Computed values

a-InGaZnO4 cooled at a rate of 3 × 10¹² K/s, O atom (bonded to 1 In, 1 Ga and 1 Zn at 1.82 to 2.28 Å), defect-free quenched configuration #8 / r²SCAN (remark: such values missed their lab check; a learned potential made the glass; the sign means little, as η is near 1) / ¹⁷O quadrupolar coupling constant C_Q: 3.59 MHz / EFG asymmetry parameter η: 1
amorphous phase of In-Ga-Zn-O with 2:1:1 cation stoichiometry, O atom (bonded to 2 Ga and 1 Zn; 3.18 Å from the defect) at an O vacancy holding one H (charge +1; as H on metal; the missing O was bonded to 2 In and 1 Ga; nearest metals In at 2.1 Å, In at 2.1 Å, Ga at 2.8 Å, Zn at 3.7 Å and Ga at 3.9 Å) / LAK on r2SCAN geometries (remark: such values missed their lab check; a learned potential made the glass; includes a lasting rearrangement of the glass) / ¹⁷O quadrupolar coupling constant C_Q: 4.11 MHz
amorphous In-Zn mixed oxide with a molar In-to-Zn ratio of 1:2, O atom (bonded to 2 In and 2 Zn; 3.60 Å from the defect) at an O vacancy (charge 0; the missing O was bonded to 2 In and 2 Zn; nearest metals Zn at 1.7 Å, In at 1.8 Å, In at 2.1 Å, Zn at 2.9 Å and Zn at 3.5 Å) / r²SCAN (remark: such values missed their lab check; a learned potential made the glass; it may ionize in a larger cell) / ¹⁷O quadrupolar coupling constant C_Q: 2.49 MHz / EFG asymmetry parameter η: 0.83
amorphous phase of In-Ga-Zn-O with 1:3:2 cation stoichiometry, O atom (bonded to 1 In, 1 Ga and 1 Zn; 4.00 Å from the defect) at interstitial H (charge -1; as a hydroxyl; nearest metals Zn at 2.6 Å, Ga at 2.6 Å, Ga at 2.7 Å, In at 3.3 Å and In at 3.3 Å) / LAK on r2SCAN geometries (remark: such values missed their lab check; a learned potential made the glass; metals trap two of the electrons, and in HSE06 such forms are almost never as stable as charge +1) / ¹⁷O quadrupolar coupling constant C_Q: 4.35 MHz
amorphous phase of In-Ga-Zn-O with 4:1:1 cation stoichiometry, O atom (bonded to 3 In and 1 Zn at 1.96 to 2.20 Å), defect-free quenched configuration #4 / LAK on r2SCAN geometries (remark: such values missed their lab check; a learned potential made the glass) / ¹⁷O quadrupolar coupling constant C_Q: -1.55 MHz
amorphous In-Ga mixed oxide with a molar In-to-Ga ratio of 1:2, O atom (bonded to 2 In and 1 Ga; 1.64 Å from the defect) at an O vacancy (charge +2; the missing O was bonded to 1 In and 2 Ga; nearest metals Ga at 1.7 Å, Ga at 1.9 Å, In at 2.2 Å, In at 3.2 Å and Ga at 3.5 Å) / HSE06 on r2SCAN geometries (remark: such values missed their lab check; a learned potential made the glass) / ¹⁷O quadrupolar coupling constant C_Q: 5.07 MHz
amorphous In-Zn mixed oxide with a molar In-to-Zn ratio of 1:3, O atom (bonded to 1 In and 4 Zn; to 1 In and 3 Zn without the defect; 3.38 Å from the defect) at an O vacancy holding one H (charge -1; as H on metal; the missing O was bonded to 1 In and 3 Zn; nearest metals Zn at 1.9 Å, Zn at 2.0 Å, Zn at 2.1 Å, In at 2.1 Å and Zn at 3.0 Å) / LAK on r2SCAN geometries (remark: such values missed their lab check; a learned potential made the glass; it may ionize in a larger cell; metals trap two of the electrons, and in HSE06 such forms are almost never as stable as charge +1) / ¹⁷O quadrupolar coupling constant C_Q: -1.75 MHz
amorphous In-Ga-Zn oxide (In:Ga:Zn = 3:2:1), O atom (bonded to 3 In and 1 Zn; 3.55 Å from the defect) at interstitial H (charge -1; as a hydroxyl; nearest metals Ga at 2.4 Å, Zn at 2.6 Å, In at 2.7 Å, Ga at 2.8 Å and In at 2.9 Å) / r²SCAN (remark: such values missed their lab check; a learned potential made the glass; it may ionize in a larger cell; metals trap two of the electrons, and in HSE06 such forms are almost never as stable as charge +1) / ¹⁷O quadrupolar coupling constant C_Q: 3.06 MHz / EFG asymmetry parameter η: 0.40
amorphous In-Ga mixed oxide with a molar In-to-Ga ratio of 2:1, O atom (bonded to 2 In and 1 Ga; 3.21 Å from the defect) at an O vacancy (charge 0; the missing O was bonded to 2 In and 1 Ga; nearest metals In at 1.5 Å, In at 1.8 Å, Ga at 1.9 Å, Ga at 3.5 Å and In at 3.6 Å) / LAK on r2SCAN geometries (remark: such values missed their lab check; a learned potential made the glass) / ¹⁷O quadrupolar coupling constant C_Q: 4.61 MHz
amorphous phase of In-Ga-Zn-O with 2:2:1 cation stoichiometry, O atom (bonded to 1 In and 2 Ga; to 1 In and 3 Ga without the defect; 2.80 Å from the defect) at interstitial H (charge +1; as a hydroxyl; nearest metals Ga at 2.4 Å, Zn at 2.5 Å, Ga at 2.5 Å, Ga at 2.8 Å and In at 2.9 Å) / r²SCAN (remark: such values missed their lab check; a learned potential made the glass; includes a lasting rearrangement of the glass) / ¹⁷O quadrupolar coupling constant C_Q: 5.96 MHz / EFG asymmetry parameter η: 0.36
amorphous In-Zn mixed oxide with a molar In-to-Zn ratio of 1:1, O atom (bonded to 3 In and 1 Zn; 2.60 Å from the defect) at an O vacancy holding one H (charge +1; as H on metal; the missing O was bonded to 4 In; nearest metals In at 2.1 Å, In at 2.2 Å, In at 2.2 Å, In at 2.4 Å and Zn at 3.5 Å) / HSE06 on r2SCAN geometries (remark: such values missed their lab check; a learned potential made the glass) / ¹⁷O quadrupolar coupling constant C_Q: 1.88 MHz
amorphous phase of In-Ga-Zn-O with 5:1:3 cation stoichiometry, O atom (neighbours Ga at 1.95 Å (which has 4 O), In at 2.10 Å (6 O), In at 2.12 Å (6 O); 3.27 Å from the defect) at an O vacancy (charge 0; the missing O was bonded to 1 Ga and 2 Zn; nearest metals Ga at 1.6 Å, Zn at 1.7 Å, Zn at 1.7 Å, Zn at 3.0 Å and Zn at 3.2 Å) / r²SCAN (remark: such values missed their lab check; a learned potential made the glass; the sign means little, as η is near 1) / ¹⁷O quadrupolar coupling constant C_Q: -4.35 MHz / EFG asymmetry parameter η: 0.87
amorphous In-Ga mixed oxide with a molar In-to-Ga ratio of 1:1, O atom (bonded to 3 In and 1 Ga; 3.16 Å from the defect) at an O vacancy holding one H (charge +1; as H on metal; the missing O was bonded to 1 In and 3 Ga; nearest metals Ga at 1.8 Å, In at 2.0 Å, Ga at 2.5 Å, Ga at 2.7 Å and Ga at 3.0 Å) / HSE06 on r2SCAN geometries (remark: such values missed their lab check; a learned potential made the glass) / ¹⁷O quadrupolar coupling constant C_Q: 3.88 MHz
amorphous Ga-Zn mixed oxide with a molar Ga-to-Zn ratio of 5:1, O atom (bonded to 4 Ga; to 3 Ga without the defect; 2.34 Å from the defect) at interstitial H (charge -1; as H on metal; nearest metals Ga at 1.7 Å, Ga at 2.0 Å, Ga at 2.2 Å, Ga at 2.7 Å and Ga at 2.9 Å) / LAK on r2SCAN geometries (remark: such values missed their lab check; a learned potential made the glass; usually not the lowest form at this charge) / ¹⁷O quadrupolar coupling constant C_Q: -2.71 MHz
amorphous Ga-Zn oxide (Ga:Zn = 1:2), O atom (bonded to 2 Ga and 1 Zn at 1.86 to 1.93 Å), defect-free, quenched sample 1 / r²SCAN (remark: such values missed their lab check; a learned potential made the glass) / ¹⁷O quadrupolar coupling constant C_Q: 5.72 MHz / EFG asymmetry parameter η: 0.19
amorphous phase of In-Ga-Zn-O with 1:2:1 cation stoichiometry, O atom (bonded to 3 Ga at 1.86 to 1.94 Å), defect-free quenched configuration #1 / r²SCAN (remark: such values missed their lab check; a learned potential made the glass) / ¹⁷O quadrupolar coupling constant C_Q: 4.89 MHz / EFG asymmetry parameter η: 0.13
amorphous phase of In-Ga-Zn-O with 2:1:2 cation stoichiometry, O atom (bonded to 2 In and 2 Zn; 3.43 Å from the defect) at an O vacancy holding one H (charge -1; as H on metal; the missing O was bonded to 3 In and 1 Ga; nearest metals Ga at 1.6 Å, In at 2.2 Å, In at 2.4 Å, In at 2.5 Å and Ga at 3.4 Å) / LAK on r2SCAN geometries (remark: such values missed their lab check; a learned potential made the glass; the structure isn't a minimum in HSE06; it may ionize in a larger cell; metals trap two of the electrons, and in HSE06 such forms are almost never as stable as charge +1) / ¹⁷O quadrupolar coupling constant C_Q: 2.35 MHz
amorphous phase of In-Ga-Zn-O with 10:1:1 cation stoichiometry, O atom (bonded to 4 In at 2.10 to 2.43 Å), defect-free quenched configuration #3 / r²SCAN (remark: such values missed their lab check; a learned potential made the glass; the sign means little, as η is near 1) / ¹⁷O quadrupolar coupling constant C_Q: -2.64 MHz / EFG asymmetry parameter η: 0.95
amorphous In-Ga mixed oxide with a molar In-to-Ga ratio of 3:1, O atom (bonded to 1 In and 2 Ga; 3.51 Å from the defect) at interstitial H (charge +1; as a hydroxyl; nearest metals Ga at 2.5 Å, In at 2.7 Å, Ga at 2.9 Å, Ga at 3.2 Å and In at 3.2 Å) / r²SCAN (remark: such values missed their lab check; a learned potential made the glass) / ¹⁷O quadrupolar coupling constant C_Q: 5.08 MHz / EFG asymmetry parameter η: 0.06
amorphous Ga-Zn mixed oxide with a molar Ga-to-Zn ratio of 1:5, O atom (bonded to 4 Zn at 1.90 to 2.04 Å), defect-free quenched configuration #2 / r2SCAN with semicore states (remark: such values missed their lab check; a learned potential made the glass) / ¹⁷O quadrupolar coupling constant C_Q: -1.90 MHz
amorphous phase of In-Ga-Zn-O with 2:3:1 cation stoichiometry, O atom (bonded to 1 In and 2 Ga; to 1 In, 2 Ga and 1 Zn without the defect; 2.48 Å from the defect) at an O vacancy (charge 0; the missing O was bonded to 2 In and 1 Ga; nearest metals In at 2.2 Å, In at 2.3 Å, Ga at 2.9 Å, In at 3.0 Å and Zn at 3.4 Å) / r²SCAN (remark: such values missed their lab check; a learned potential made the glass; it may ionize in a larger cell) / ¹⁷O quadrupolar coupling constant C_Q: 3.22 MHz / EFG asymmetry parameter η: 0.46
amorphous In-Ga-Zn oxide (In:Ga:Zn = 5:1:6), O atom (bonded to 1 In and 2 Zn; 2.74 Å from the defect) at an O vacancy holding one H (charge +1; as H on metal; the missing O was bonded to 4 In; nearest metals In at 1.9 Å, In at 2.3 Å, In at 2.3 Å, In at 2.4 Å and In at 3.8 Å) / LAK on r2SCAN geometries (remark: such values missed their lab check; a learned potential made the glass) / ¹⁷O quadrupolar coupling constant C_Q: -5.10 MHz
amorphous phase of In-Ga-Zn-O with 3:1:1 cation stoichiometry, O atom (bonded to 3 Ga; 2.86 Å from the defect) at an O vacancy holding one H (charge -1; as H on metal; the missing O was bonded to 2 In and 2 Zn; nearest metals Zn at 2.0 Å, In at 2.3 Å, In at 2.4 Å, Ga at 2.5 Å and Zn at 2.6 Å) / LAK on r2SCAN geometries (remark: such values missed their lab check; a learned potential made the glass; it may ionize in a larger cell; metals trap two of the electrons, and in HSE06 such forms are almost never as stable as charge +1) / ¹⁷O quadrupolar coupling constant C_Q: 5.22 MHz
amorphous In-Ga-Zn oxide (In:Ga:Zn = 4:2:3), O atom (bonded to 2 In and 1 Ga; 3.74 Å from the defect) at an O vacancy holding one H (charge +1; as H on metal; the missing O was bonded to 3 In and 1 Zn; nearest metals In at 2.1 Å, In at 2.3 Å, Zn at 2.4 Å, In at 2.7 Å and Zn at 3.1 Å) / LAK on r2SCAN geometries (remark: such values missed their lab check; a learned potential made the glass) / ¹⁷O quadrupolar coupling constant C_Q: 4.74 MHz